Crystal  Symmetry  System  experimental value  Method  Result
trigonal AlBiGaInSb₂  P3m1  (011̄4) surface plane  -  r2SCAN  E_surf 0.5 J/m²
rhombohedral Ba₃O₉Y₄  R3  (112̄6) surface plane  -  PBEsol  E_surf 1.0 J/m²
CsCu2NbTe4  Ama2  -  -  HSE06  calculated energy band gap 1.7 eV
tetragonal Ag₆MgY₂  I4/mmm  (110) surface plane  -  r2SCAN  WF 3.7 eV
Lu2CO  P4/mmm  -  -  r2SCAN  theoretical density 11.34 g/cm3; formation energy with respect to competing phases 23 meV per atom; E_coh 6.73 eV atom⁻¹; electronic DOS g(EF) 0.09 per eV per atom
rhombohedral AsO₆Sb₃  R3̄m  (112̄0) surface plane  -  r²SCAN+rVV10  E_surf 0.2 J/m²
triclinic Ge₄Li₃Mo₁₂S₄₂Sc₇  P1  gap: HSE06, wavelength: 1310, height: 262  -  r²SCAN with the gap of HSE06, with independent particles  highest principal refractive index n_max (1310 nm) 3.15
ZnSe  F-43m  temperature: 300  thermal conductivity = 0.19 W/(cm K) (300 K, lattice part), thermal conductivity = 18 W/(m K) (300 K, CVD material)  Boltzmann equation in PET-MAD, on a structure that the potential relaxed and DFT didn't  off-diagonal fraction κOD/κL at 300 K (phonon Boltzmann transport, MLFF) 0.96 %; four-phonon scattering fraction for heat-carrying phonons at 300 K (BTE, MLIP) 15.8 %; κ-weighted median phonon MFP (MLIP, BTE, 300 K) 140.1 nm; phonon thermal conductivity along a at 300 K from the BTE with MLIP force constants 21.61 W m⁻¹ K⁻¹; bb component of the lattice thermal conductivity tensor at 300 K (BTE with MLIP force constants) 21.61 W m⁻¹ K⁻¹; c-axis κ_lat at 300 K from Boltzmann transport with a machine-learned force field 21.61 W m⁻¹ K⁻¹